Simulation summary

[r2SCAN+D3(BJ)] Sr3Ba3Se2Te4 in C2 (remark: doubtful: it includes the strain energy of another functional's geometry): energy of mixing ΔE_mix (reference states: Sr3SeTe2 and Ba3SeTe2, both in space group Immm) = 14.76 meV per atom